First-principles data

## hydroxylated m-HfO₂(1̄11) slab with 2.3 singly coordinated and 2.3 bridge-bonded OH groups per nm² of surface, Cl atom (in Cl3Hf; bonded to Hf) of the adsorbed product of the step O-H* + HfCl4 → O-HfCl3* + HCl, coverage 0.76 per nm²
r2SCAN on r2SCAN+rVV10 geometries results
remark: the product may have lower forms
ground-state QTAIM charge of Cl: -0.64 e
net Bader charge of the core-ionized chlorine atom, core-hole charge included: 0.10 e
screening electrons gained by the adsorbate with the core hole (Bader count, which overstates charge transfer): 0.23

## baddeleyite (zirconium(IV) oxide), Cl on the O site neighboring C on the O site, charge -1, on the O site with 4 Zr at 2.15 to 2.27 Å and the O site with 3 Zr at 2.05 to 2.16 Å, atom: Cl with 4 Zr at 2.43 to 2.93 Å, 7 O at 2.60 to 3.05 Å and 1 C at 2.82 Å, part of the defect
r2SCAN meta-GGA results
Cl Bader charge q (ground state): -0.69 e

## clean (111) surface of rhodium, Cl atom (bonded to S; one of 2 alike) of intact adsorbed SOCl2, coverage 1.01 per nm²
r2SCAN on r2SCAN+rVV10 geometries results
remark: at best metastable, as a reacted form is lower
ground-state QTAIM charge of Cl: -0.28 e
net Bader charge of the core-ionized chlorine atom, core-hole charge included: 0.07 e
screening electrons gained by the adsorbate with the core hole (Bader count, which overstates charge transfer): 0.83

## Si(100)-(2×1):H,OH with one of each on every dimer and all OH along the same edge of the row, Cl atom (in Cl2MoO2; bonded to Mo; accepting an H bond from O; one of 2 alike) of reacted MoO2Cl2 (inserted into a surface Si-Si bond), coverage 0.85 per nm²
r2SCAN on r2SCAN+rVV10 geometries results
remark: other products may be lower; less sure, as electrons probably drifted into a level that the hole pulls down
net Bader charge of the core-ionized chlorine atom, core-hole charge included: 0.05 e
screening electrons gained by the adsorbate with the core hole (Bader count, which overstates charge transfer): 0.43

## AlN(10-10), with one OH on each top Al and one H on each top N, Cl atom (bonded to Hf; one of 4 alike) of intact adsorbed HfCl4, coverage 1.08 per nm²
r2SCAN on r2SCAN+rVV10 geometries results
remark: the surface is metastable, as it has a lower form
ground-state QTAIM charge of Cl: -0.62 e
net Bader charge of the core-ionized chlorine atom, core-hole charge included: 0.10 e
screening electrons gained by the adsorbate with the core hole (Bader count, which overstates charge transfer): 0.13
highest minus lowest initial-state Cl 2p3/2 core-level shift (CLS) among like atoms: 0.16 eV

## α-aluminum(III) oxide, native O interstitial neighboring Cl on the O site, charge -1, atom: Cl with 4 Al at 2.12 to 2.44 Å and 6 O at 2.56 to 2.72 Å, part of the defect
r2SCAN meta-GGA results
Cl Bader charge q (ground state): -0.90 e

## NiAl(110) (clean surface), Cl atom (bonded to Ni and 2 Al of the surface) of reacted PCl3 (split into P (on Al and Ni) and 3 × Cl (on Al and Ni)), coverage 1.08 per nm²
r2SCAN on r2SCAN+rVV10 geometries results
remark: other products may be lower
ground-state QTAIM charge of Cl: -0.77 e
net Bader charge of the core-ionized chlorine atom, core-hole charge included: -0.14 e
screening electrons gained by the adsorbate with the core hole (Bader count, which overstates charge transfer): 0.44

## amorphous SiO₂ surface with OH at an areal density of 4.1 nm⁻², Cl atom (bonded to Al; accepting an H bond from O) of intact adsorbed AlMe2Cl, coverage 0.69 per nm²
r2SCAN on r2SCAN+rVV10 geometries results
remark: one small patch, and a learned potential made the glass; the surface is metastable, as it has a lower form
ground-state QTAIM charge of Cl: -0.82 e
net Bader charge of the core-ionized chlorine atom, core-hole charge included: 0.00 e
screening electrons gained by the adsorbate with the core hole (Bader count, which overstates charge transfer): 0.09

## 4H-carborundum (P6₃mc, no. 186), F interstitial neighboring Cl on the C site, 4H polytype, charge +2, on the C site with 4 Si at 1.89 Å, atom: Cl with 4 Si at 2.13 to 2.51 Å and 1 F at 2.25 Å, part of the defect
r2SCAN meta-GGA results
Cl Bader charge q (ground state): -0.89 e

## bare Cu(111), Cl atom (bonded to As, and to Cu of the surface) of intact adsorbed AsCl3, coverage 1.14 per nm²
r2SCAN on r2SCAN+rVV10 geometries results
remark: at best metastable, as a reacted form is lower
ground-state QTAIM charge of Cl: -0.46 e
net Bader charge of the core-ionized chlorine atom, core-hole charge included: 0.00 e
screening electrons gained by the adsorbate with the core hole (Bader count, which overstates charge transfer): 0.77

## clean C54-TiSi₂(001) slab, Cl atom (in Cl3Si; bonded to Si, and to Ti of the surface; one of 2 alike) of reacted SiCl4 (split into Cl3Si (on Si and Ti) and Cl (on Ti)), coverage 0.64 per nm²
r2SCAN on r2SCAN+rVV10 geometries results
remark: the thin slab distorts; the surface is metastable, as it has a lower form; other products may be lower
ground-state QTAIM charge of Cl: -0.76 e
net Bader charge of the core-ionized chlorine atom, core-hole charge included: -0.11 e
screening electrons gained by the adsorbate with the core hole (Bader count, which overstates charge transfer): 0.54

## RuAl(110) (clean surface), Cl atom (bonded to Al and 2 Ru of the surface) of reacted MoCl5 (split into Cl4Mo (on Al and Ru) and Cl (on Al and Ru)), coverage 1.00 per nm²
r2SCAN on r2SCAN+rVV10 geometries results
remark: other products may be lower
ground-state QTAIM charge of Cl: -0.64 e
net Bader charge of the core-ionized chlorine atom, core-hole charge included: -0.12 e
screening electrons gained by the adsorbate with the core hole (Bader count, which overstates charge transfer): 0.56

## Mo(110) slab with a p(2×1) array of O adatoms in threefold-coordinated hollows (½ monolayer), Cl atom (bonded to 3 Mo of the surface; one of 2 alike) of reacted TiCl4 (split into Cl2Ti (on Mo and O) and 2 × Cl (on Mo)), coverage 0.89 per nm²
r2SCAN on r2SCAN+rVV10 geometries results
remark: other products may be lower
ground-state QTAIM charge of Cl: -0.57 e
net Bader charge of the core-ionized chlorine atom, core-hole charge included: -0.05 e
screening electrons gained by the adsorbate with the core hole (Bader count, which overstates charge transfer): 0.56

## H-terminated Si₀.₅Ge₀.₅(100)-(2×1) (one H per dimer atom), Cl atom (in Cl3Hf; bonded to Hf; one of 3 alike) of the adsorbed product of the step Si-H* + HfCl4 → Si-HfCl3* + HCl, coverage 0.82 per nm²
r2SCAN on r2SCAN+rVV10 geometries results
remark: one random arrangement of the alloy; the product may have lower forms
ground-state QTAIM charge of Cl: -0.60 e
net Bader charge of the core-ionized chlorine atom, core-hole charge included: 0.09 e
screening electrons gained by the adsorbate with the core hole (Bader count, which overstates charge transfer): 0.32
highest minus lowest initial-state Cl 2p3/2 core-level shift (CLS) among like atoms: 0.05 eV

## structurally distorted (100)-oriented cubic TaN with a bare surface, Cl atom (bonded to Ta of the surface) of reacted HCl (split into Cl (on Ta) and H (on Ta)), coverage 0.65 per nm²
r2SCAN on r2SCAN+rVV10 geometries results
remark: the thin slab distorts; the surface is metastable, as it has a lower form; other products may be lower
ground-state QTAIM charge of Cl: -0.67 e
net Bader charge of the core-ionized chlorine atom, core-hole charge included: -0.01 e
screening electrons gained by the adsorbate with the core hole (Bader count, which overstates charge transfer): 0.34

## TiN(111) slab capped by a complete O plane in place of the next N plane, with one O–H bond per three capping O atoms, Cl atom (bonded to Mo; one of 2 alike) of intact adsorbed MoOCl4, coverage 1.08 per nm²
r2SCAN on r2SCAN+rVV10 geometries results
remark: an idealized termination; a bond of the surface opens
ground-state QTAIM charge of Cl: -0.52 e
highest minus lowest initial-state Cl 2p3/2 core-level shift (CLS) among like atoms: 0.25 eV

## bare Ru(0001), Cl atom (bonded to Si) of intact adsorbed SiCl4, coverage 0.99 per nm²
r2SCAN on r2SCAN+rVV10 geometries results
remark: at best metastable, as a reacted form is lower
ground-state QTAIM charge of Cl: -0.72 e

## clean (111) surface of iridium, Cl atom (in Cl2In; bonded to In) of reacted InCl3 (split into Cl2In (on Ir) and Cl (on Ir)), coverage 0.98 per nm²
r2SCAN on r2SCAN+rVV10 geometries results
remark: other products may be lower; a charge-transfer final state, so the main line may lie higher
net Bader charge of the core-ionized chlorine atom, core-hole charge included: 0.06 e
screening electrons gained by the adsorbate with the core hole (Bader count, which overstates charge transfer): 0.75

## β-Si3N4(0001) with 6.0 NH2 and 6.0 NH per nm², Cl atom (bonded to Al; accepting 2 H bonds from N) of intact adsorbed AlMe2Cl, coverage 0.67 per nm²
r2SCAN on r2SCAN+rVV10 geometries results
ground-state QTAIM charge of Cl: -0.84 e
net Bader charge of the core-ionized chlorine atom, core-hole charge included: -0.01 e
screening electrons gained by the adsorbate with the core hole (Bader count, which overstates charge transfer): 0.10

## amorphous HfO2 between TiN(001) electrodes with 5.2 more O per nm², added Cl atom (bonded to 4 Ti at 2.40 to 2.55 Å and 1 Hf at 2.90 Å; in the electrode's outer plane) at Cl on N's site (in the electrode's outer plane) in a stack
r2SCAN meta-GGA results
remark: one small model of the interface; the stack has a lower, rebuilt form; includes a wider rearrangement of the stack; atoms move off their sites
ground-state QTAIM charge of Cl: -0.75 e

## one additional Cl atom incorporated in an amorphous Ta₂N matrix, in one cell, at the most stable site, with nearby atoms Ta 2.44, Ta 2.46, Ta 2.50, Ta 2.72 Å away
r2SCAN meta-GGA results
remark: a learned potential made the glass
Bader atomic charge q(Cl): -0.83 e
approximate partial molar volume of chlorine (per atom): 13.6 Å^3
maximum host-atom displacement (N atom): 0.69 Å

## clean (110) surface of tungsten, Cl atom (bonded to 3 W of the surface; one of 2 alike) of the adsorbed product of the step MoCl4* → MoCl3* + Cl* (earlier: MoCl5 dissociates at its bond to Cl), coverage 0.88 per nm²
r2SCAN on r2SCAN+rVV10 geometries results
remark: the product may have lower forms
ground-state QTAIM charge of Cl: -0.64 e
net Bader charge of the core-ionized chlorine atom, core-hole charge included: -0.12 e
screening electrons gained by the adsorbate with the core hole (Bader count, which overstates charge transfer): 0.55
highest minus lowest initial-state Cl 2p3/2 core-level shift (CLS) among like atoms: 0.23 eV

## one additional Cl atom incorporated in an amorphous Ru₅₀Ta₅₀ matrix, in one cell, at the highest saddle of the easiest endless path, with nearby atoms Ru 2.32, Ta 2.39, Ru 2.49, Ru 2.50, Ta 2.60, Ta 2.61 Å away
r2SCAN meta-GGA results
remark: a learned potential made the glass
Bader atomic charge q(Cl): -0.81 e
approximate partial molar volume of chlorine (per atom): 20.7 Å^3
maximum host-atom displacement (Ru atom): 1.07 Å

## bare NiSi(010), in the setting Pnma, whose b is the shortest axis, Cl atom (bonded to Sn) of intact adsorbed SnCl4, coverage 0.89 per nm²
r2SCAN on r2SCAN+rVV10 geometries results
remark: the thin slab distorts; the surface is metastable, as it has a lower form; partly dissociated, with a bond stretched by over 18%; at best metastable, as a reacted form is lower; a charge-transfer final state, so the main line may lie higher
net Bader charge of the core-ionized chlorine atom, core-hole charge included: 0.03 e
screening electrons gained by the adsorbate with the core hole (Bader count, which overstates charge transfer): 0.64